DFT results

Within RPBE on r2SCAN geometries, a recoiling Si atom in SiO2 (alpha-quartz lattice, 180-atom simulation box at 0 K, single 35.7 eV recoil event along [0.27 -1 0.73 -0.64] from a site 4-fold coordinated by O, 49° off head-on with a bonded neighbor, O atom 3.3 Å along and 1.2 Å off the launch line) (remark: not checked against measurements) is found to have an E_stored (relaxed defect configuration) of 5.24 eV.